First-principles data

r2SCAN gives Cu2InO4 (space group No. 88) a wavenumber of the lowest-lying optical phonon at the Brillouin zone centre (negative if imaginary) of 101.2 cm^-1.

HSE06 gives D022 VNi3 a wavenumber of the lowest-lying optical phonon at the Brillouin zone centre (negative if imaginary) of 200.4 cm^-1.

r2SCAN gives Ba2ZnSeO6 (space group No. 225) (+2.4% biaxial strain in the (001) plane, other dimensions held) a wavenumber of the lowest-lying optical phonon at the Brillouin zone centre (negative if imaginary) of 54.17 cm^-1.

PET-OMat-S+D3(BJ) (machine-learned potential) gives In3Al2P3N2 (space group No. 160) a wavenumber of the lowest-lying optical phonon at the Brillouin zone centre (negative if imaginary) of 29.57 cm^-1.

r2SCAN gives CdRh2O4 (space group Fd-3m) a wavenumber of the lowest-lying optical phonon at the Brillouin zone centre (negative if imaginary) of 121.9 cm^-1, a lattice thermal conductivity at room temperature, averaged over x, y and z of 24.11 W/(m·K) and a κ_l,avg (300 K, no isotope scattering) of 24.41 W/(m·K).

HSE06 gives orthorhombic AgAlO2 a wavenumber of the lowest-lying optical phonon at the Brillouin zone centre (negative if imaginary) of 49.91 cm^-1.

r2SCAN predicts that Ga2AsSb (space group No. 115) (+0.75% biaxial strain in the (001) plane) has a wavenumber of the lowest-lying optical phonon at the Brillouin zone centre (negative if imaginary) of 53.66 cm^-1, a lattice thermal conductivity at room temperature, averaged over x, y and z of 20.71 W/(m·K), a basal-plane (⊥ c) lattice thermal conductivity at room temperature of 21.92 W/(m·K), a c-axis phonon thermal conductivity κ_ph at room temperature of 18.29 W/(m·K) and a κ_l,avg (300 K, no isotope scattering) of 21.13 W/(m·K).

PBEsol predicts that ScRh2NiB (space group P4/mmm) has a wavenumber of the lowest-lying optical phonon at the Brillouin zone centre (negative if imaginary) of 109.6 cm^-1.